Crystal	Case	Theory	Remark	Result
GaSe (gallium selenide)	sheet, at the lattice parameters of GaTe	PBE+D3	-	conduction-band effective mass 0.21 m_0
half-Heusler yttrium palladium bismuthide	+3% [110] uniaxial strain	BLYP	without LO-TO splitting	top zone-centre optical mode 138 cm^-1